Computed values

tetragonal CaPt$_2$Al$_2$ [P4/nmm] by r2SCAN+rVV10 → density 8.79 g/cm³, energy above competing phases -16 meV/atom, cohesive energy 5.46 eV/atom, states at Fermi level 0.47 per eV per atom
Ag3Al [Fm-3m] by r2SCAN meta-GGA → density 8.72 g/cm³, energy above competing phases 51 meV/atom, cohesive energy 3.06 eV/atom, states at Fermi level 0.25 per eV per atom [experiment: Ag3Al (Mn type (cP20), P4332): density = 8.7 g/cm³]
rhombohedral Tl$_2$BaSe$_2$ [R$\bar{3}$m] by optB88-vdW → density 6.78 g/cm³
tetragonal BaSb$_2$Po$_5$ [P4/mmm] by r2SCAN meta-GGA → density 7.80 g/cm³, energy above competing phases 170 meV/atom, cohesive energy 2.58 eV/atom, states at Fermi level 0.45 per eV per atom
tetragonal SrRhGe [P4/nmm] by r2SCAN+rVV10 → density 5.93 g/cm³, energy above competing phases -1 meV/atom, cohesive energy 4.69 eV/atom, states at Fermi level 0.46 per eV per atom
orthorhombic Nb$_2$WO$_7$F [Cmmm] by r2SCAN+rVV10 → density 6.40 g/cm³, energy above competing phases 14 meV/atom, cohesive energy 6.66 eV/atom, states at Fermi level 0.21 per eV per atom
tetragonal YbNiPF [P4/nmm] by r2SCAN meta-GGA → density 8.23 g/cm³, energy above competing phases -6 meV/atom, cohesive energy 4.90 eV/atom, states at Fermi level 0.67 per eV per atom
tetragonal HfGeTe [P4/nmm] by rev-vdW-DF2 → density 9.86 g/cm³, energy above competing phases -38 meV/atom, states at Fermi level 0.14 per eV per atom [experiment: density = 9.88 g/cm³ (tetragonal, X-ray density)]
monoclinic AlICl$_6$ [P2$_1$] by r2SCAN+D4 → density 2.56 g/cm³, energy above competing phases 10 meV/atom [experiment: AlICl6 (monoclinic): density = 2.64 g/cm³ (single crystal, X-ray density, single-crystal X-ray diffraction)]
tetragonal LaFeN$_2$ [I$\bar{4}$2d] by r2SCAN+rVV10 → density 6.56 g/cm³, energy above competing phases 238 meV/atom, cohesive energy 5.51 eV/atom
tetragonal Ca$_2$AlGe$_2$ [P4/mbm] by DFT (PBEsol) → density 3.85 g/cm³, states at Fermi level 0.44 per eV per atom
orthorhombic RbAc$_2$CuTeSe$_3$ [Cmcm] by r2SCAN meta-GGA → density 6.02 g/cm³, energy above competing phases 33 meV/atom, cohesive energy 4.44 eV/atom